Simulation summary

TlPF$_6$ [R$\bar{3}$m, #166] | DFT (r2SCAN) | heat of formation: -2.71 eV atom⁻¹
PaNiGe [F-43m] | DFT (r2SCAN) | heat of formation: -0.57 eV atom⁻¹